Computed values

[a collision-limit estimate on ωB97M-V//PBE0-D3(BJ) with Lindemann falloff] gas-phase reaction Rh(CH2CHCHCH2)Cp → RhCp + CH2CHCHCH2 (remark: not checked against measurements; unsure, as CCSD(T) disagrees; the products need a change of spin): log₁₀ kub (s⁻¹), upper bound at T = 300 °C and p(N2) = 100 Pa = -7.4
[a collision-limit estimate on r2SCAN-D4//PBE0-D3(BJ) with Lindemann falloff] gas-phase reaction AlCp → Al + Cp (remark: not checked against measurements): log₁₀ kub (s⁻¹), upper bound at T = 300 °C and p(N2) = 100 Pa = -16.8